Computed values

According to LDA, trigonal HfSSe in P3m1 (P3m1 site ordering, fraction of unlike pairs = 50%) (remark: doubtful: it includes the strain energy of another functional's geometry) has an energy relative to the P3m1 order with 25% unlike pairs of -2.492 meV/atom.

At the GW (G0W0@PBE) level, ilmenite-type LiNbO3 in R-3 (at 12 GPa) shows a calculated smallest direct gap of 5.608 eV. Measurements on LiNbO3 (R3c) at ambient pressure find a smallest direct gap of 4.0 eV (single crystal, 298 K, direct transition).

At the LDA level, h-BN in P63/mmc shows a bulk modulus of 138 GPa. When it is measured, the bulk modulus is 36.7 GPa (h-BN).

At the PBEsol level, monoclinic Cu2GaAlO4 in P2/m (in the Cu2InAlO4 lattice) shows a mean distance to the nearest neighbour of 1.912 Å and a mean distance from the Ga site to its 6 nearest neighbours of 2.061 Å.